First-principles data

1. Al2RhFe (P4/mmm, no. 123): PBEsol lowest optical phonon at the zone centre (negative if imaginary) 178.6 cm⁻¹
2. BiPd2Ca2 (C2/c, no. 15), (100) face, 9.7 Å film: PBEsol ionization potential 2.9 eV
3. MnSe (I-4m2, no. 119), Cu replacing Mn (CuMn), 1 in 16: DSH (remark: doubtful) calculated widest gap near the Fermi level 2.994 eV [expt.: undoped MnSe (NaCl type, Fm-3m): band gap 2.5 eV]
4. C16N8H48Br3Cl (P1, no. 1): LDA (remark: doubtful: it includes the strain energy of another functional's geometry) formation energy -0.5 eV/atom
5. Al3AgTa2 (P63/mmc, no. 194), neutral antisite Ag on the Ta sublattice (AgTa), 36-atom cell, from the pure elements: PET-OMAD-S (machine-learned potential) formation energy 1.6 eV
6. CoRu (P3m1, no. 156), Ir replacing Co (IrCo) (site 3 of 5), 20% Ir: HSE06 (remark: doubtful: the cell isn't fully relaxed) density of states within about 0.4 eV of the Fermi level 0.509 states/eV per atom, spin polarisation near the Fermi level -2.01 %, net spin moment of the cell 10.84 μB, largest spin moment on one atom 2.297 μB
7. Al2Zn2Ca (P4/nmm, no. 129), Sn replacing Zn (SnZn) (5-fold site), 5% Sn: r2SCAN lattice constant a 4.185 Å, lattice constant c 11.11 Å, mean distance from the doped site to its 5 nearest neighbours 2.760 Å, change in volume per atom 1.317 %
8. AlMoV2 (P42/mmc, no. 131), Ta replacing Mo (Ta_Mo), 1 in 8: HSE06 (remark: doubtful: the cell isn't fully relaxed) density of states within about 0.4 eV of the Fermi level 0.684 states/eV per atom
9. Ag3Ba5 (Fmmm, no. 69), neutral vacant Ag site (VAg) (site 1 of 3), 32-atom cell, Ba-rich: MACE-MPA-0 (machine-learned potential) formation energy 0.2 eV
10. Zr2Hf3C3N2 (Cm, no. 8), B replacing C (BC) (site 3 of 3), 1 in 9: r2SCAN+rVV10+SOC (remark: doubtful: it includes the strain energy of another functional's geometry) substitution energy 1.2 eV
11. NbWS2Te2, P substituting for S (next to 2 Nb and 1 W) in a sheet, 1 in 12: r2SCAN lattice constant a 3.439 Å, lattice constant b 5.917 Å, height between the outermost atoms 3.969 Å, change in area per atom 0.330 %
12. Sn6Pd4La, (001) thin film, about 10 Å thick (on the ordered crystal's own axes): r2SCAN work function 4.5 eV
13. GaAl3Cu4Ag4Ti4 (P-43m, no. 215): PBEsol density of states within about 0.4 eV of the Fermi level 0.574 states/eV per atom, energy of mixing from TiAgCuAl and TiAgCuGa in the F-43m structure 0.041 meV/atom
14. MgYPdAu (F-43m), (110) surface, 4.8 Å film: r2SCAN density of states within about 0.2 eV of the Fermi level 0.542 states/eV per atom
15. Ir2Mg2Sr, (100) thin film, about 11 Å thick (on the ordered crystal's own axes): HSE06 calculated band gap 0.0 eV
16. Mo2V (I4/mmm, no. 139), (001) face, 13.8 Å film: HSE06 (remark: doubtful: it includes the strain energy of another functional's geometry) surface energy 4.0 J/m2
17. Sb2STe2 (Pm, no. 6): r2SCAN+rVV10 (remark: doubtful: the gap is so narrow that the bands may be inverted) electron effective mass 0.14 m_e
18. Ga4In4P3As5 (P3m1, no. 156): MS-B86bl calculated gap between filled and empty levels 0.041 eV
19. Ga4PBiSb2 (P-42m, no. 111): HSE06 (remark: doubtful: it includes the strain energy of another functional's geometry) energy of mixing from Ga4PBi3 and Ga4PSb3 in the P-43m structure 4.890 meV/atom
20. InGa4Te7 (Pmn21), neutral Te vacancy (site 3 of 4), 24-atom cell, from the pure elements: MS1 (remark: doubtful: it includes the strain energy of another functional's geometry) formation energy 1.2 eV
21. Al6Ga2N7P (P3m1, no. 156): r2SCAN lattice constant a 3.196 Å, lattice constant c 20.90 Å
22. IrPdGe (P4/nmm), (100) surface, 7.7 Å film: PBEsol work function 5.0 eV
23. Ti5Ba2O9 (P4/mmm, no. 123), Sr replacing Ba (SrBa), 1 in 4: PET-OMAD-S (machine-learned potential) substitution energy -0.1 eV
24. Y8CGe3Te4 (R-3m, no. 166): r2SCAN lattice constant a 8.316 Å, lattice constant c 21.21 Å